DFT results

| compound | case | theory | remark | mean ICOHP of the intact back bonds to Cu before the modification (surface Cu bonded to 2 Br of the added atoms) [eV] | mean ICOHP of the intact back bonds to Cu after the modification (surface Cu bonded to 2 Br of the added atoms) [eV] |
|---|---|---|---|---|---|
| initially clean Cu(100) after adsorption of 15.8 Br atoms per nm² | surface unit cell of 1.01 nm² | r²SCAN+rVV10 | a rebuilt layer, which a real surface needn't reach; from a provisional projection | -0.85 | -0.82 |